rucklidgeite (PbBi2Te4) | DFT-LDA | ΔH_f -0.25 eV per atom [experiment: formation enthalpy = -168.5 kJ/mol (298 K)]
monoclinic ordered Hf0.5Zr0.5S1.5Te0.5 (Cm), (100)-plane biaxial strain: +0.75% | vdW-DF2 | calculated energy gap 0.31 eV